Simulation summary

Q: What does r²SCAN+SOC give for ordered BiAsS0.5Te2.5 (R3m, No. 160) (remark: doubtful: it includes the strain energy of another functional's geometry)?
A: The formation energy is -0.1 eV/atom.